Calculated properties

* cerium hafnium oxide (Ce₂HfO₆) (space group Immm), uniaxial strain ε = +3% along [100]: PBEsol (remark: doubtful) m_e* 5.90 m_0
* Pb₇S₆Se (space group R3m): MS2 harmonic average of the effective mass of holes over crystal directions 0.763 m_0
* hexagonal Na₃Bi (space group P6₃/mmc): optB86b-vdW (remark: without LO-TO splitting) highest-frequency Γ mode without LO–TO splitting 183 cm-1
* Si2CGe (space group R3m), +0.75% uniaxial strain along [11-20]: GFN1-xTB (tight binding) V/N 16.7 Å^3/atom
* Zr2NO (space group R-3m), at 7.5 GPa: PBEsol electronic DOS in a window of about ±0.2 eV centered on the Fermi energy 0.375 states/eV per atom, average Fermi velocity 7.633 10⁵ m/s
* TaNbCN (space group P3m1), uniaxial strain ε = +1% along [11̄00]: PET-OMAD-S (machine-learned potential) V/N 11.0 Å^3/atom
* CdPbSeTe (space group P3m1): PBE (remark: doubtful: the cell is unstable against strain in DFT) single-crystal elastic constant C11 42.04 GPa, single-crystal elastic constant C12 20.43 GPa, single-crystal elastic constant C13 18.02 GPa, single-crystal elastic constant C33 40.29 GPa, single-crystal elastic constant C44 -7.09 GPa
* GaAl2N3 (space group P3m1), +1.5% biaxial strain in the (10-10) plane, other dimensions held: PBE m_e* 0.23 m_0
* hcp Ti, uniaxial strain ε = +2.25% along [0001]: PBEsol (remark: without LO-TO splitting) highest-frequency Γ mode without LO–TO splitting 178 cm-1
* ruthenium nickel germanide (RuNi₂Ge₆) (space group P3̄m1): PET-OMat-S (machine-learned potential) enthalpy of formation -0.14 eV per atom
* bismuth silver oxide (BiAgO₂) (space group R3̄m): SevenNet-l3i5 (machine-learned potential) G_H 17.34 GPa, aggregate Young's modulus Y (VRH) 48.92 GPa, single-crystal elastic constant C11 117.5 GPa, single-crystal elastic constant C12 63.12 GPa, single-crystal elastic constant C13 77.25 GPa, single-crystal elastic constant C33 168.3 GPa
* C₇Si₅ (space group Cm): r²SCAN+rVV10 (remark: doubtful: it includes the strain energy of another functional's geometry) enthalpy of formation 0.38 eV per atom